Calculated properties

compound; symmetry; case; theory; result
BeAl2SiN4; I-42m; C on N's site; r2SCAN with HSE06 band edges; "trap level E_t − E_v (+/3+) 0.03 eV; trap depth E_c − E_t (+/3+) 4.66 eV; trap level E_t − E_v (0/+) 1.27 eV; trap depth E_c − E_t (0/+) 3.42 eV; trap level E_t − E_v (−/0) 2.27 eV; trap depth E_c − E_t (−/0) 2.42 eV"
Li2CeP2 (10-12); #164; P-terminated, with Li beneath; DFT-r2SCAN; outward shift δz of outer P atoms with respect to mid-slab -0.08 Å
olivine-type Mg2GeSe4; -; lithium on the magnesium site (LiMg), 4c site at fractional coordinates (0.23, 0.25, 0.5), growth optimized for forming this defect; r2SCAN with HSE06 band edges; "formation energy in the +1 charge state with the Fermi level at the valence band maximum 0.63 eV; formation energy in the 0 charge state with the Fermi level at the valence band maximum 0.96 eV; formation energy in the -1 charge state with the Fermi level at the valence band maximum 1.35 eV"
Ta2Mo2O11 (0001); #166; O-terminated, with Mo beneath, from the bulk band edges; r2SCAN+rVV10; electron affinity (EA) 5.91 eV